HfTe2, nanosheet
functional: DFT (LDA)
DOS within ~0.4 eV of EF: 0.189 states/eV per atom

CuGaAl4O8 (F-43m, no. 216), indium replacing aluminum (InAl), 1 in every 8 substituted
functional: DFT-r2SCAN
DOS within ~0.4 eV of EF: 0.035 states/eV per atom

Co3Ni2Si10 (C2/m, no. 12), aluminum replacing silicon (AlSi) (next to 2 Co and 2 Ni), 3.33% Al-doped
functional: DFT (LDA)
DOS within ~0.4 eV of EF: 0.246 states/eV per atom

PdZnAl4 (I222, no. 23), (100) biaxial strain, ε∥ = -1.2%
functional: PW91
DOS within ~0.4 eV of EF: 0.349 states/eV per atom

HfTa2C3 (Immm, no. 71)
functional: DFT-PBEsol
DOS within ~0.4 eV of EF: 0.281 states/eV per atom

Hf3W3Sb2 (R32, no. 155)
functional: AM05
DOS within ~0.4 eV of EF: 0.567 states/eV per atom

Ni4Al3Sn (Im-3m, no. 229), neutral tin vacancy defect (VSn), periodic cell with 32 atoms
functional: DFT (LDA)
DOS within ~0.4 eV of EF: 0.460 states/eV per atom

Hf2S3Te (P3m1, no. 156), neutral tellurium vacancy defect (VTe), periodic cell with 24 atoms
functional: DFT-PBE
DOS within ~0.4 eV of EF: 0.333 states/eV per atom

Zr2CN (P-3m1, no. 164)
functional: LAK
DOS within ~0.4 eV of EF: 0.214 states/eV per atom

MgLa6Al (P4/mmm, no. 123), neutral magnesium vacancy defect (VMg), periodic cell with 32 atoms
functional: DFT-PBEsol
DOS within ~0.4 eV of EF: 1.340 states/eV per atom

ZrTiCoSi2 (I-4m2, no. 119), neutral cobalt vacancy defect (VCo), periodic cell with 25 atoms
functional: DFT-PBE
DOS within ~0.4 eV of EF: 0.863 states/eV per atom

TiMo3N4 (P-3m1, no. 164), sulfur replacing nitrogen (SN) (next to 3 Mo and 3 Ti), 25% S-doped
functional: DFT (LDA)
DOS within ~0.4 eV of EF: 0.502 states/eV per atom

BaAu5 (P6/mmm, no. 191)
functional: DFT-PBEsol
DOS within ~0.4 eV of EF: 0.401 states/eV per atom

Ir3TeSe5 (Cm)
functional: DFT-r2SCAN
DOS within ~0.4 eV of EF: 0.212 states/eV per atom
E_mix (ref. IrTe2 and IrSe2, both C2/m): -3.689 meV/atom

RuBr3 (P63/mcm, no. 193)
functional: r2SCAN+rVV10
DOS within ~0.4 eV of EF: 0.558 states/eV per atom

TaWN2 (Pmm2, no. 25), neutral nitrogen vacancy defect (VN) (next to 4 Ta and 2 W), periodic cell with 32 atoms
functional: DFT-r2SCAN
DOS within ~0.4 eV of EF: 0.325 states/eV per atom